Crystal	Space group	Theory	avg. distance from Ta to its 12 NNs [Å]
Co₁₂TiTa₃	Immm	DFT (PBEsol)	2.550
Sn₃Zn₃Ta₂ZrMg₃	P1̄	DFT (PBEsol)	2.943